Simulation summary

formula, system, theory, remark, thermochemical threshold energy at 0 K [eV]
H⁻ production by DEA to gas-phase MoH2Cl4 with MoHCl4 as the neutral fragment, -, B2GP-PLYP-D3(BJ)//ωB97X-D3(BJ), not checked against measurements; the neutral has a lower form, 1.03
"gas-phase electron–ReF3 collision process yielding the ReF2⁺ fragment ion, a neutral F atom and 2 free electrons", -, B2GP-PLYP-D3(BJ)//ωB97X-D3(BJ), not checked against measurements, 13.83
gas-phase dissociative ionization e⁻ + Ru(NMe2)3 → Ru(NMe2)2 + NMe2⁺ + 2 e⁻, -, PBE0-D3(BJ)//ωB97X-D3(BJ), "not checked against measurements; a ground state's spin is unsure; the ion is taken intact, though it has a lower isomer", 11.67
the gas-phase ion-pair formation e⁻ + IO → O⁻ + I⁺ + e⁻, -, CCSD(T)//ωB97X-D3(BJ), not checked against measurements, 11.09
gas-phase dissociative ionization e⁻ + SiH3(CH2tBu) → SiH3⁺ + CH2tBu + 2 e⁻, -, B2GP-PLYP-D3(BJ)//ωB97X-D3(BJ), not checked against measurements, 11.57
F⁻ production by DEA to gas-phase (CF3)2CHOH with CF3CH(CF2)OH as the neutral fragment, parent molecule: hexafluoroisopropanol, PBE0-D3(BJ)//ωB97X-D3(BJ), not checked against measurements, 1.94
O⁻ production by DEA to gas-phase FCO with CF as the neutral fragment, -, CCSD(T)//ωB97X-D3(BJ), not checked against measurements, 5.41
gas-phase dissociative electron attachment e⁻ + Hf(EtCp)(NMe2)2 → Hf(NMe2)2 + EtCp⁻, -, PBE0-D3(BJ)//ωB97X-D3(BJ), not checked against measurements, 2.62
"gas-phase electron–RuO2F2 collision process yielding the RuOF2⁺ fragment ion, a neutral O atom and 2 free electrons", -, CCSD(T)//ωB97X-D3(BJ), not checked against measurements; some of this molecule's thresholds have a large triples correction; a ground state's spin is unsure, 14.48
gas-phase dissociative ionization e⁻ + VEtCl3 → VEtCl2 + Cl⁺ + 2 e⁻, -, B2GP-PLYP-D3(BJ)//ωB97X-D3(BJ), not checked against measurements; spin-contaminated, 16.22
the gas-phase dissociative electron attachment e⁻ + SiH3(iBu) → SiH3 + iBu⁻, -, ωB97M-V//ωB97X-D3(BJ), not checked against measurements, 3.60
the gas-phase dissociative ionization e⁻ + HfMeCl → HfCl + CH3⁺ + 2 e⁻, -, r²SCAN-D4//ωB97X-D3(BJ), not checked against measurements, 13.25
gas-phase ion-pair formation e⁻ + SnH2(thf) → SnH(thf)⁺ + H⁻ + e⁻, thf: tetrahydrofuran, r²SCAN-D4//ωB97X-D3(BJ), not checked against measurements, 7.85
the gas-phase dissociative electron attachment e⁻ + SnMe(SiH3) → Sn(SiH3) + CH3⁻, -, B2GP-PLYP-D3(BJ)//ωB97X-D3(BJ), not checked against measurements, 2.29
H⁻ production by DEA to gas-phase BH(NH2) with B(NH2) as the neutral fragment, -, B2GP-PLYP-D3(BJ)//ωB97X-D3(BJ), not checked against measurements, 2.51
gas-phase dissociative ionization e⁻ + SiCl(OMe)2 → Si(OMe)2 + Cl⁺ + 2 e⁻, -, CCSD(T)//ωB97X-D3(BJ), not checked against measurements, 15.57
gas-phase dissociative electron attachment e⁻ + Li(Me-amd) → Li⁻ + Me-amd, "Me-amd: N,N'-dimethylacetamidinato", B2GP-PLYP-D3(BJ)//ωB97X-D3(BJ), not checked against measurements, 3.41
O⁻ production by DEA to gas-phase TeOF with TeF as the neutral fragment, -, PBE0-D3(BJ)//ωB97X-D3(BJ), not checked against measurements, 2.49
gas-phase dissociative electron attachment e⁻ + GeMe(NH2)3 → GeMe(NH2)2 + NH2⁻, -, PBE0-D3(BJ)//ωB97X-D3(BJ), not checked against measurements, 3.06
gas-phase ion-pair formation e⁻ + RuCpEt(CO)2 → RuEt(CO)2⁺ + Cp⁻ + e⁻, -, PBE0-D3(BJ)//ωB97X-D3(BJ), not checked against measurements, 8.97
the gas-phase dissociative electron attachment e⁻ + MePO3H2 → CH3P(O)OH + OH⁻, parent molecule: methylphosphonic acid, r²SCAN-D4//ωB97X-D3(BJ), not checked against measurements, 3.24
dissociative attachment of a free electron to an isolated SO molecule to form S⁻ and O, -, r²SCAN-D4//ωB97X-D3(BJ), not checked against measurements, 3.52
reaction SiHClI2(g) + e⁻ → SiClI2⁺(g) + H⁻(g) + e⁻, -, B2GP-PLYP-D3(BJ)//ωB97X-D3(BJ), not checked against measurements, 10.36
reaction TiH2F2(g) + e⁻ → TiHF2⁻(g) + H(g), -, CCSD(T)//ωB97X-D3(BJ), not checked against measurements, 1.37